Computed values

Calculations on Pb₃Sn₃Se₅Te (space group P3m1, #156) with GGA-PBEsol yield an E_form of -0.46 eV per atom.

Calculations on GaPdGd (space group P6̄2m, #189) with MACE-MPA-0 (machine-learned potential) yield an E_form of -0.87 eV per atom.

With r2SCAN+D3(BJ), we obtain for NiPt₃Te₈ (space group R3̄m, #166) an E_form of -0.35 eV per atom.

Calculations on Mg4ZrTiO8 (space group P-1) with MACE-MPA-0 (machine-learned potential) yield an E_form of -2.99 eV per atom.

With r2SCAN+D3(BJ), we obtain for PtTaSe₄ (space group C2/c, #15) an E_form of -0.56 eV per atom.

Calculations on Be3ZnS3Te (space group Pm) with r²SCAN yield an E_form of -0.84 eV per atom.

With r²SCAN, we obtain for AgAuO2 (space group Cmcm) (remark: doubtful: it includes the strain energy of another functional's geometry) an E_form of -0.09 eV per atom.

Calculations on RhMn₃Ti₄ (space group P4/mmm, #123) with AM05 (remark: doubtful: it includes the strain energy of another functional's geometry) yield an E_form of -0.45 eV per atom.

With PET-MAD-S 1.6 (machine-learned potential), we obtain for PtCaBa (space group P4/nmm, #129) an E_form of -0.75 eV per atom.

Calculations on LuYSi₂ (space group Amm2, #38) with GGA-PBEsol yield an E_form of -0.89 eV per atom.

Calculations on InFe₇N₂ (space group P4/mmm, #123) with SOGGA (remark: doubtful: it includes the strain energy of another functional's geometry) yield an E_form of -0.15 eV per atom.

Calculations on Ca2AlGaSn2H2 (space group P3m1) with GGA-PBEsol yield an E_form of -0.42 eV per atom.

With PET-OMat-S (machine-learned potential), we obtain for CoCuRu (space group P3m1, #156) an E_form of 0.19 eV per atom.

Calculations on CuUSb (space group P6₃/mmc, #194) with GGA-PBEsol yield an E_form of -0.05 eV per atom.

Calculations on Zn₅PbTe₆ (space group P3m1, #156) with r²SCAN yield an E_form of -0.50 eV per atom.

Calculations on SnCu₁₄Mn (space group P4/mmm, #123) with HSE yield an E_form of -0.01 eV per atom.

With AM05, we obtain for Na₄KBr₅ (space group Immm, #71) an E_form of -1.61 eV per atom.

With TM, we obtain for Sn₂CdPbSe₄ (space group Cmme, #67) (remark: doubtful: it includes the strain energy of another functional's geometry) an E_form of -0.47 eV per atom.

With DFT-LDA, we obtain for Sn₄S₄Se₃Te (space group P3m1, #156) an E_form of -0.37 eV per atom.

With r²SCAN, we obtain for Rh₃NiTa₁₂ (space group Fm3̄, #202) an E_form of -0.28 eV per atom.

Calculations on In3GaBN5 (space group R3m) with PET-OMat-S (machine-learned potential) yield an E_form of 0.07 eV per atom.

With PET-OMAD-S (machine-learned potential), we obtain for Zn₂Mg₂Se₃Te (space group C2, #5) an E_form of -0.84 eV per atom.

With r²SCAN, we obtain for Ca2Ti2O5 (space group P4/mmm) an E_form of -3.15 eV per atom.

Calculations on IrSn4 (space group P3121) with HSE yield an E_form of -0.24 eV per atom.